Calculated properties

Task: estimate the r2SCAN result for LaPdGa2 [R-3m].
Answer: shortest Pd–Ga bond length 2.57 Å and shortest La–Ga bond length 3.17 Å

Task: estimate the r2SCAN result for monoclinic Ag3Ca2O6Ru [No. 12].
Answer: shortest Ru–O bond length 1.97 Å, shortest Ag–O bond length 2.06 Å and shortest Ca–O bond length 2.32 Å

Q: What does r²SCAN+rVV10 give for Bi4HgSeS6 [C2/m]?
A: The shortest Hg–S bond length is 2.40 Å, the shortest Bi–S bond length is 2.61 Å and the shortest Bi–Se bond length is 2.94 Å.

Task: estimate the r²SCAN+rVV10 result for trigonal scandium(III) sulfide [No. 164].
Answer: shortest Sc–S bond length 2.47 Å

Task: estimate the r2SCAN result for trigonal Ba2Ca7 [No. 162].
Answer: nearest-neighbour Ca–Ca distance 3.92 Å, nearest-neighbour Ba–Ba distance 4.06 Å and shortest Ba–Ca bond length 4.06 Å

Task: estimate the r2SCAN result for tetragonal GaSbTi [No. 129].
Answer: nearest-neighbour Ga–Ga distance 2.67 Å and shortest Ti–Sb bond length 2.79 Å

Q: What does r2SCAN give for Gd5O4(TeO3)2I3 [C2/m]?
A: The shortest Te–O bond length is 1.85 Å, the shortest Gd–O bond length is 2.21 Å and the shortest Gd–I bond length is 3.29 Å.

Task: estimate the r2SCAN result for YAg3 [Pm-3n].
Answer: nearest-neighbour Ag–Ag distance 2.72 Å and shortest Y–Ag bond length 3.04 Å

Q: What does r2SCAN give for trigonal CaPt2ScZn2 [No. 164]?
A: The shortest Pt–Zn bond length is 2.51 Å, the shortest Sc–Pt bond length is 2.89 Å and the shortest Ca–Zn bond length is 3.23 Å.

Task: estimate the r2SCAN result for La5Ga2Bi [I4/mcm].
Answer: shortest La–Ga bond length 3.10 Å and shortest La–Bi bond length 3.41 Å

Task: estimate the r2SCAN result for orthorhombic Ge9La2 [No. 59].
Answer: nearest-neighbour Ge–Ge distance 2.47 Å and shortest La–Ge bond length 3.07 Å

Task: estimate the r2SCAN result for tetragonal Ga2MnNi9 [No. 123].
Answer: shortest Ni–Ga bond length 2.50 Å, nearest-neighbour Ni–Ni distance 2.50 Å and shortest Mn–Ni bond length 2.51 Å

Q: What does r2SCAN give for rhombohedral Ca3Hf3N8W [No. 166]?
A: The shortest W–N bond length is 2.06 Å, the shortest Hf–N bond length is 2.20 Å and the shortest Ca–N bond length is 2.46 Å.

Q: What does r2SCAN give for Nd3NiGaSe7 [P63]?
A: The shortest Ga–Se bond length is 2.38 Å, the shortest Ni–Se bond length is 2.56 Å and the shortest Nd–Se bond length is 2.95 Å.

Q: What does r2SCAN give for tetragonal AlCrIr2 [No. 139]?
A: The shortest Ir–Al bond length is 2.62 Å and the shortest Ir–Cr bond length is 2.62 Å.

Task: estimate the r2SCAN result for rhombohedral Hf2PdZn16 [No. 160].
Answer: nearest-neighbour Zn–Zn distance 2.45 Å, shortest Pd–Zn bond length 2.62 Å, shortest Hf–Zn bond length 2.94 Å and shortest Hf–Pd bond length 3.00 Å

Q: What does r2SCAN give for tetragonal GeHfS [No. 139]?
A: The nearest-neighbour Ge–Ge distance is 2.56 Å and the shortest Hf–S bond length is 2.70 Å.

Task: estimate the r²SCAN+rVV10 result for K6AuBr5 [C2/m].
Answer: shortest K–Br bond length 3.25 Å and shortest K–Au bond length 3.30 Å

Task: estimate the r2SCAN result for tetragonal SiW [No. 129].
Answer: shortest W–Si bond length 2.57 Å

Q: What does r²SCAN+U give for triclinic Li3O12SnV4 [No. 1]?
A: The shortest V–O bond length is 1.66 Å, the shortest Sn–O bond length is 2.00 Å and the shortest Li–O bond length is 2.01 Å.

Q: What does r2SCAN give for HfTi2Si [Cmcm]?
A: The shortest Ti–Si bond length is 2.58 Å and the shortest Hf–Si bond length is 2.74 Å.

Q: What does r²SCAN+rVV10 give for monoclinic Cl6GaInZn2 [No. 15]?
A: The shortest Zn–Cl bond length is 2.22 Å, the shortest Ga–Cl bond length is 2.98 Å and the shortest In–Cl bond length is 3.20 Å.

Task: estimate the r²SCAN+U result for orthorhombic FeO6Y3 [No. 36].
Answer: shortest Fe–O bond length 1.88 Å and shortest Y–O bond length 2.20 Å

Q: What does r2SCAN give for tetragonal AgCuZn4 [No. 123]?
A: The shortest Cu–Zn bond length is 2.53 Å, the nearest-neighbour Zn–Zn distance is 2.62 Å and the shortest Ag–Zn bond length is 2.74 Å.

Q: What does r2SCAN give for orthorhombic P3Zn [No. 59]?
A: The nearest-neighbour P–P distance is 2.20 Å and the shortest Zn–P bond length is 2.38 Å.

Q: What does r²SCAN+rVV10 give for Y3SeBr7 [P3m1]?
A: The shortest Y–Se bond length is 2.75 Å and the shortest Y–Br bond length is 2.80 Å.

Task: estimate the r²SCAN+U result for tetragonal F6Fe2Na [No. 102].
Answer: shortest Fe–F bond length 1.93 Å and shortest Na–F bond length 2.18 Å

Task: estimate the r2SCAN result for La2PdPtSi4 [Amm2].
Answer: shortest Pd–Si bond length 2.44 Å, shortest Pt–Si bond length 2.44 Å, nearest-neighbour Si–Si distance 2.46 Å and shortest La–Si bond length 3.23 Å

Q: What does r²SCAN+U give for tetragonal CuO10Si4Zn [No. 130]?
A: The shortest Si–O bond length is 1.61 Å, the shortest Cu–O bond length is 1.97 Å and the shortest Zn–O bond length is 2.10 Å.

Q: What does r2SCAN give for tetragonal InPt2Rh [No. 139]?
A: The shortest Pt–In bond length is 2.82 Å and the shortest Pt–Rh bond length is 2.82 Å.

Task: estimate the r²SCAN+rVV10 result for orthorhombic CsO8 [No. 71].
Answer: nearest-neighbour O–O distance 1.22 Å and shortest Cs–O bond length 3.29 Å

Q: What does r2SCAN give for orthorhombic Ga2InNi [No. 63]?
A: The shortest Ni–Ga bond length is 2.53 Å and the shortest Ni–In bond length is 2.55 Å.